Calculated properties

## Si-terminated fluorite CoSi2(111) / C54 TiSi2(001) junction, layers listed bottom to top, 7:4 surface-cell match, strain up to 2.3%, close-packed rows of each crystal rotated 10° from those of the previous one, a < b < c setting
RPBE results
remark: the same calculation in r2SCAN missed its lab check; an idealized interface
work of adhesion (W_adh) between the lower CoSi2 slab and the upper TiSi2 slab: 1.97 J/m^2